Formula & Space group & Functional & Result \\
\hline
Ag2TeS & Cmc21, no. 36 & r2SCAN+rVV10 & volume per atom 24.2 Å³ per atom \\
Ta2WSi6 & I4/mmm, no. 139 & r2SCAN+rVV10 & formation energy from the elements -0.38 eV/atom \\
CaPt3O6 & C2/m, no. 12 & r2SCAN, quasi-harmonic to first order & average linear CTE at 300 K (r2SCAN) 6.5 10⁻⁶/K; average linear thermal expansion coefficient from 300 to 1000 K calculated with r2SCAN 7.8 10⁻⁶/K; thermodynamic Gruneisen parameter γth at T = 300 K from the r2SCAN meta-GGA 0.77; thermal pressure coefficient αK_T at 300 K calculated with r²SCAN 1.67 MPa/K \\
Nb3Te4 & P63/m, no. 176 & r2SCAN+rVV10 & majority-minus-minority spin polarisation of the current 0.00 %; root-mean-square band velocity at EF 2.20 10⁵ m/s; minimum directional plasma frequency 0.50 eV; resistivity–MFP product 48.6 10⁻¹⁶ Ω m²; ρλ along the best axis 17.9 10⁻¹⁶ Ω m²; (ρλ)_max (worst axis) 349.7 10⁻¹⁶ Ω m² \\